Compound & Space group & System & Method & Reciprocal of the direction-averaged inverse hole effective mass [mₑ] & Energy relative to the unstrained structure [meV/atom] & Shear stress σs [GPa] \\
\hline
HLa2LiO3 & Immm & [100], [010] shear strain component = +1.5% & r²SCAN & 0.975 & 0.562 & 0.947 \\